| Formula | Symmetry | Case | Functional | Remark | Highest optical phonon frequency at Γ [cm-1] |
|---|---|---|---|---|---|
| hafnium niobium oxide (HfNb<sub>2</sub>O<sub>7</sub>) | Pa-3 | keeping the HfV<sub>2</sub>O<sub>7</sub> lattice | r²SCAN | without LO-TO splitting | 1012 |
| ZrTi<sub>2</sub>Ru intermetallic | P4/mmm | - | PBEsol | without LO-TO splitting | 291 |
| hafnium ruthenium zinc germanide (HfRu<sub>4</sub>Zn<sub>2</sub>Ge) | P4/mmm | - | PET-OMat-S (machine-learned potential) | without LO-TO splitting | 251 |
| barium silver telluride (BaAg<sub>2</sub>Te<sub>2</sub>) | P-3m1 | - | WC | without LO-TO splitting | 132 |
| In<sub>2</sub>Al<sub>2</sub>NP<sub>3</sub> | Amm2 | - | vdW-DF2 | without LO-TO splitting | 537 |
| V<sub>2</sub>Cr<sub>3</sub> intermetallic | I4/mmm | +1% biaxial strain parallel to (110), zero out-of-plane strain | PBEsol | without LO-TO splitting | 328 |
| Cs3AuCl2 | I4/mmm | - | r²SCAN | without LO-TO splitting | 114 |
| barium indium hydride (BaIn<sub>2</sub>H<sub>2</sub>) | P-3m1 | - | HSEsol | without LO-TO splitting | 1280 |
| Ag<sub>2</sub>HgSnS<sub>2</sub>Se<sub>2</sub> | Fmm2 | - | r²SCAN | without LO-TO splitting | 315 |
| lanthanum gallium indium oxide (LaGaIn<sub>2</sub>O<sub>6</sub>) | R-3 | - | HSE06 | without LO-TO splitting | 602 |
| C<sub>2</sub>Ge<sub>7</sub>Si<sub>3</sub> | P3m1 | - | r²SCAN | without LO-TO splitting | 642 |
| PbCdSn2Te4 | P2/m | -2.4% uniaxial strain along [001] | r²SCAN | without LO-TO splitting | 118 |